At the HSE06-D3(BJ)//r2SCAN+rVV10 level, the reaction AlMe3 → AlC2H6* + CH3* (AlMe3 = trimethylaluminium) on amorphous SiO2 with 4.1 OH per nm² (1.45 nm² cell) (remark: r2SCAN+rVV10 missed its lab check on barriers; one patch of a glass that a learned potential made; the slab has a lower form) shows an activation barrier from the adsorbed state of 2.78 eV and a TS energy relative to separated reactants of 1.68 eV.
According to RPBE//r2SCAN+rVV10, the reaction BH3(g) → BH2* + H* (dissociative adsorption; BH2 goes to the Ge atom and H to the Si atom) at the two atoms of one dimer (bare Ge and bare Si) on unpassivated, adsorbate-free Ge(001) surface, 2×1 (in-plane supercell area 2.56 nm²) (remark: r2SCAN+rVV10 missed its lab check on barriers) has an activation energy from the adsorbed state of 0.14 eV and a transition state energy with respect to the isolated reactants of -1.05 eV.
At the rev-vdW-DF2//r2SCAN+rVV10 level, the reaction H(g) + Cl* → HCl(g) (abstraction by a radical) at a surface Si atom on Cl-covered Si(001)-2×1, strained by −1.5% in its plane (2.29 nm² cell) (remark: r2SCAN+rVV10 missed its lab check on barriers) shows an activation energy from the adsorbed state of 0.13 eV, a transition state energy with respect to the isolated reactants of 0.07 eV, an E_a,rev (from adsorbed products) of 0.81 eV and an overall reaction barrier, maximum energy rise from any state to a subsequent state, including product desorption of 0.24 eV.
At the ωB97M-V//r2SCAN+rVV10 level, the reaction O-H* + MoO2Br2 → O-MoO2Br* + HBr on amorphous Ta2O5 with 4.7 OH per nm² (1.27 nm² cell) (remark: r2SCAN+rVV10 missed its lab check on barriers; a lower path may exist; includes a surface proton's move; one patch of a glass that a learned potential made; the slab has a lower form) shows an activation barrier from the adsorbed state of 0.57 eV.
According to rev-vdW-DF2//r2SCAN+rVV10, the reaction N-SiH2I* + NH3 → N-SiH2(NH2)* + HI (co-reactant's ligand exchange; following N-H* + SiH2I2 → N-SiH2I* + HI; the grafted Si is bonded to one NH of the surface) on β-Si₃N₄(0001) surface with 6.0 NH₂/nm² and 6.0 NH/nm² (in-plane supercell area 1.50 nm²) (remark: r2SCAN+rVV10 missed its lab check on barriers) has an activation energy from the adsorbed state of 0.41 eV, a transition state energy with respect to the isolated reactants of 0.11 eV, an E_a,rev (from adsorbed products) of 0.55 eV and an overall reaction barrier, maximum energy rise from any state to a subsequent state, including product desorption of 0.91 eV.
According to RPBE//r2SCAN+rVV10, the ligand transfer F* + Al(CH3)3 → CH3* + AlF(CH3)2, which hands CH3 to a top Al atom (originally bonded to 2 O and 2 F) on fluorinated α-Al₂O₃ (0001) surface with an F coverage of 10.2 nm⁻² (1.37 nm² slab cell) (remark: r2SCAN+rVV10 missed its lab check on barriers; a higher saddle may lie on the way; the saddle may be that of another motion; the starting site has a lower form) has an activation energy from the adsorbed state of 0.11 eV, a TS energy relative to separated reactants of -0.29 eV, a reverse activation barrier relative to the adsorbed products of 0.15 eV and an overall activation energy with desorption included, taken as the largest climb from any state to a later one of 0.11 eV.